At the r²SCAN level, a Cs_Rb center in RbGaH2 [No. 62] (substitution level 1/16) shows a lattice parameter a of 7.507 Å, a b of 4.488 Å, a cell parameter along the c axis of 9.506 Å, an average distance from the dopant site to its 8 nearest neighbors of 3.104 Å and a volume change per atom of 0.870 %.

According to r²SCAN, Pb substituting for Sb in SrCaSb [I4/mmm] (1 in 10) has a lattice parameter a of 4.889 Å, a cell parameter along the c axis of 17.39 Å, an average distance from the dopant site to its 9 nearest neighbors of 3.406 Å and a volume change per atom of 0.156 %.

At the r2SCAN+D3(BJ) level, an O_S center in TaS2 [No. 166] (x_O = 5.56%) (remark: doubtful: the cells may differ in a second way, such as a distortion that only some of them made, so their differences needn't come from the stated change) shows a lattice parameter a of 3.344 Å, a cell parameter along the c axis of 18.26 Å and a volume change per atom of -0.465 %.

According to r²SCAN, Al3N2P [No. 8] has a lattice parameter a of 12.46 Å, a b of 3.340 Å and a cell parameter along the c axis of 7.970 Å.

According to r²SCAN, Pt4InP [No. 123] has a lattice parameter a of 3.889 Å and a cell parameter along the c axis of 6.932 Å.

At the r²SCAN level, Co substituting for Ir (site 2 of 2) in Zr4MoIr3 [I4/mmm] (1 in 12) shows a lattice parameter a of 4.683 Å, a cell parameter along the c axis of 12.99 Å, an average distance from the dopant site to its 8 nearest neighbors of 2.834 Å and a volume change per atom of -0.190 %.

At the r²SCAN level, a Ge_Si center (8-fold site) in Sc2Pt4AlSi3 [No. 115] (substitution level 1/12) shows a lattice parameter a of 3.938 Å, a cell parameter along the c axis of 10.60 Å, an average distance from the dopant site to its 8 nearest neighbors of 2.665 Å and a volume change per atom of 0.385 %.

At the r²SCAN level, an Al_In center in ordered In0.25Ga0.75Sb [No. 156] (substitution level 1/4) shows a lattice parameter a of 4.381 Å, a cell parameter along the c axis of 14.46 Å, an average distance from the dopant site to its 4 nearest neighbors of 2.660 Å and a volume change per atom of -1.632 %.